We ran r²SCAN on BiNaO8SW (I-4, No. 82) and found that its nearest neighbours (S–O) is 1.49 Å, its nearest neighbours (W–O) is 1.78 Å, its nearest neighbours (Bi–O) is 2.38 Å and its nearest neighbours (Na–O) is 2.45 Å.
When AgAsO4Sr (Cmcm, No. 63) is calculated with r²SCAN, the shear modulus is 25.3 GPa, the Young's modulus is 69.0 GPa, the Poisson ratio is 0.37, the density is 5.22 g/cm³, the hydrostatic bulk modulus is 85.2 GPa and the universal anisotropy index is 1.7.
When InO8V3 (P1, No. 1) is calculated with r²SCAN+U shifted to the HSE06 gap, the refractive index at long wavelengths is 2.30, the electronic permittivity is 5.31, the refractive index at 589 nm is 2.50, the birefringence at long wavelengths is 0.228, the birefringence at 589 nm is 0.333 and the onset of direct absorption at 1 per μm is 2.46 eV.
We ran r²SCAN on Al5LaNiPt (Imm2, No. 44) and found that its quadrupole coupling size (Ni) is 5.35 MHz and its highest NQR line (Ni) is 2.91 MHz.